Calculated properties

Calculations on a neutral Y vacancy (V_Y) in YRh2Zn3 intermetallic in P6/mmm, no. 191 (36-atom simulation cell) with HSE06 yield a D(E) averaged from about 0.4 eV below to about 0.4 eV above EF of 0.377 states/eV per atom. Calculations on the (100) surface of Mg2SnSiAs4 in I-4 (15.0 Å film) with HSE06 yield a surface energy of 0.81 J/m2. With optB86b-vdW, we obtain for TiNb2Si5Ge in C2, no. 5 (remark: doubtful: it includes the strain energy of another functional's geometry) a heat of formation of -0.52 eV per atom. With HSE06, we obtain for neutral antisite vanadium on the Mo sublattice (next to 1 V and 7 W) in VW5Mo6 intermetallic in Immm, no. 71 (24-site supercell, all Δμ = 0 relative to the elemental phases) (remark: doubtful: it includes the strain energy of another functional's geometry) an energy of formation of -0.26 eV. With HISS+SOC, we obtain for the (100) facet of magnesium lead selenide (MgPb4Se5) in C2/m, no. 12 (18.3 Å thick film) an electron affinity of 3.92 eV. Calculations on titanium vanadium oxide (TiVO4) in I4_1md, no. 109 with PBEsol yield a D(E) averaged from about 0.4 eV below to about 0.4 eV above EF of 0.337 states/eV per atom, a spin polarization ratio near the Fermi energy of 79.74 %, a maximum local spin moment of 0.944 Bohr magnetons and a mixing energy relative to VO2 and TiO2 in the Pnnm structure of 18.55 meV atom⁻¹. With PBEsol, we obtain for the (010) surface of Ca6S5 in C2/m (17.9 Å film) an electron affinity of 2.73 eV. With PET-OMat-S (machine-learned potential), we obtain for Cs2AsP2 in C2/m, no. 12 a GH of 6.94 GPa, a Young's modulus E in the Hill approximation of 17.36 GPa, a maximum zone-centre vibrational frequency of the computational cell of 450.9 cm^-1, a Hill-averaged Poisson ratio of 0.251, a polycrystalline P-wave velocity of 2.479 km s⁻¹ and a transverse elastic wave velocity in the polycrystal of 1.429 km s⁻¹. With LDA, we obtain for a neutral O vacancy (V_O) (site 3 of 4) in magnesium aluminum oxide (MgAl4O7) in C2/c, no. 15 (48-atom simulation cell) a computed maximum bandgap in the neighbourhood of the Fermi energy of 2.906 eV and a computed highest occupied to lowest unoccupied eigenvalue gap of 2.906 eV. Calculations on the (010) surface of Mg2Zn3S4Se in Cm (5.9 Å film) with HSE06 yield a surface energy of 0.53 J/m2. Calculations on a neutral C interstitial (C_i) in Mg4YCu2 intermetallic in R-3m, no. 166 (28-site supercell, all Δμ = 0 relative to the elemental phases) with PET-MAD-S 1.6 (machine-learned potential) yield an energy of formation of 0.59 eV. With r²SCAN0, we obtain for MgBi4O8 in P1 a computed highest occupied to lowest unoccupied eigenvalue gap of 3.078 eV. Calculations on the (010) facet of lanthanum gold germanide (LaAu3Ge) in Cm, no. 8 (9.7 Å thick film) with PET-OMat-S (machine-learned potential) yield a surface energy of 0.83 J/m2. Calculations on neutral antisite Ga on the B sublattice (Ga_B) in lanthanum ruthenium gallium boride (LaRu2Ga2B) in P4/mmm, no. 123 (24-atom simulation cell) with r²SCAN+D3(BJ) yield a D(E) averaged from about 0.4 eV below to about 0.4 eV above EF of 0.297 states/eV per atom. Calculations on Mo substituting for Sn (Mo_Sn) in chalcopyrite CdSnAs2 (substitution level 1/8) with r2SCAN yield a lattice constant a of 6.129 Å, a unit-cell edge length c of 11.94 Å, an average distance from the impurity site to the 4 nearest atoms of 2.467 Å and a relative change in mean atomic volume of -1.241 %. Calculations on the (100) facet of HfTi2SiO8 in Cmm2, no. 35 (9.6 Å thick film) with r²SCAN+D3(BJ) yield a computed band gap of 1.59 eV.